Simulation summary

We ran PBEsol on HSE06 geometries on Cr on Al's site in wurtzite AlN [P63mc] (charge +1, spin 1, about C3v symmetry) and found that its net spin on all the Al atoms is 0.09 electrons, its net spin on all the Cr atoms is 1.85 electrons and its net spin on all the N atoms is 0.06 electrons. When a Si-for-Al substitution in theta-Al2O3 [C2/m, monoclinic] (q = 0, S = 1/2, 4-fold coordinated Al site with a mean O–Al distance of 1.77 Å, approximate C1 symmetry) is calculated with DD-PBE0 on HSE06 geometries (remark: this charge is never the stable one), the net spin on all the Al atoms is 0.22 electrons, the net spin on all the O atoms is 0.41 electrons and the net spin on all the Si atoms is 0.38 electrons.